- zirconium mercury sulfide ZrHgS2 [R-3m, #166]: PET-OMAD-S (machine-learned potential) ΔE_f -1.16 eV/atom